Crystal  Space group  Functional  Remark  Result
ordered Ba0.5Sr0.5S0.5Te0.5  #160  rVV10  -  harmonic average of the effective mass of holes over crystal directions 0.460 mₑ
RaBe2AsP  Cmcm  BEEF-vdW  -  harmonic average of the effective mass of holes over crystal directions 0.231 mₑ; highest Γ-point phonon frequency of the simulation cell 541.5 cm-1
KTlH2I4  I422  DFT-r2SCAN  doubtful  harmonic average of the effective mass of holes over crystal directions 0.977 mₑ
ordered Mg0.5Cd0.25Zn0.25Se  #160  DFT-r2SCAN  -  harmonic average of the effective mass of holes over crystal directions 0.460 mₑ